[DFT-r2SCAN] ErPtSb in F-43m, #216: calculated density = 11.55 g/cm³, decomposition energy (negative if stable) = -204 meV atom⁻¹
[DFT-r2SCAN] RbZnP3O9 in R3, #146: volume per atom = 15.9 Å³ per atom
[DFT-r2SCAN] Na5FeO3 in Ama2, #40: volume per atom = 15.0 Å³ per atom
[DFT-PBE] GdSc2 in P6/mmm, #191: formation energy per atom = 0.06 eV atom⁻¹
[DFT-PBE] Li3Y2MnAs4 in P-3m1: formation energy per atom = -0.91 eV atom⁻¹
[HSEsol] BaPb2F6 in P-62c, #190: net magnetization = 0.00 μB/atom
[a learned potential, on a structure that the potential relaxed and DFT didn't] Y3Tl2 in P4/mbm, #127: volume after relaxation with a machine-learning interatomic potential instead of DFT = 28.11 Å³ per atom, ΔE_f with both energy and relaxation from an ML potential instead of DFT = -0.491 eV atom⁻¹, ML-potential decomposition energy (negative if stable, structure relaxed by the potential and not by DFT) = 42 meV atom⁻¹
[DFT-r2SCAN] NaAuTe2O8 in C2/m, #12: calculated density = 5.93 g/cm³, decomposition energy (negative if stable) = 54 meV atom⁻¹, atomisation energy per atom = 3.57 eV atom⁻¹
[r2SCAN+D4] (SBrF2)(BF4) in Pnma, #62: formation energy per atom = -2.08 eV atom⁻¹
[DFT-r2SCAN] Sr3MnBi2O in P4/nmm, #129: net magnetization = 0.00 μB/atom
[DFT-r2SCAN] YAlO3 in Pnma, #62: calculated density = 5.35 g/cm³, atomisation energy per atom = 6.89 eV atom⁻¹ [experiment: density = 5.35 g/cm³ (orthorhombic, single crystal, undoped)]
[DFT-r2SCAN] pyrite-type NiS2 in Pa-3, #205: site magnetic moment (max.) = 1.31 μB, J_s = 0.00 T, energetic preference for ferromagnetism over the lowest-lying alternative ordering = -90 meV per magnetic atom [experiment: ordered moment = 1.17 μB (for Ni)]